DFT results

PBEsol+D3(BJ) gives a neutral native Te interstitial in ZnHg₂Cd₃Te₆ [Pm] (24-atom cell, chemical potentials of the pure elements) (remark: doubtful: it includes the strain energy of another functional's geometry) a defect formation energy of 0.9 eV.

PBEsol predicts that the (11-20) surface of MoAs [P-6m2] (5.0 Å film) has a work function of 4.6 eV.

PBEsol+DMFT predicts that RuY₃O₇ [C222₁] (remark: not the ground state) has a largest lasting moment of a d shell in the paramagnet of 2.410 μB and a largest instantaneous moment of a d shell of 2.716 μB.

LDA gives ZrScN₂ [R3̄m] a density of states within about 0.4 eV of the Fermi level of 0.234 states/eV per atom.

HISS gives a (101̄0)-oriented surface of Sn₃CdSe₄ [R3̄m] (3.6 Å thick layer) a calculated smallest direct gap of 0.967 eV.

HSE06 gives Ba2SiSe2S3 [Cm] a calculated band gap of 1.7 eV.

r2SCAN predicts that MoHfGe [Pnma] has a volume of 17 Å³/atom.

DSH gives Ti₂Lu₂O₇ [C2/m] a calculated widest gap near the Fermi level of 7.398 eV and a calculated gap between filled and empty levels of 7.398 eV.

PBEsol gives Al₂SiGeO₆ [P31m] a mean electron mass of 0.45 m_e.

SOGGA gives the (100) surface of HfZrNb2Sn2 [I4mm] (4.0 Å film) a density of states within about 0.2 eV of the Fermi level of 1.368 states/eV per atom.

PBEsol gives a Sn-for-Ta substitution in TaP [I4₁md] (substituted fraction x = 1/18) a substitution energy of 4.5 eV.

MACE-MPA-0 (machine-learned potential) gives Y4Ag4Se3STe4 [Cm] a volume of 27 Å³/atom.